DFT results

Formula	System	Functional	Remark	Average transverse effective charge Z*T of Ti [e]	Average transverse effective charge Z*T of Hf [e]	Average transverse effective charge Z*T of Zr [e]	Average transverse effective charge Z*T of O [e]
tetragonal (P42/nmc) Hf0.75Zr0.25O2 with Ti on 6.25% of the cation sites	stress-free, one quasi-random Hf23Zr7Ti2O64 cell	r2SCAN+rVV10	the tetragonal cell is distorted, and is tetragonal only on average; the cell is held, and may deform if free	5.06	5.29	5.38	-2.65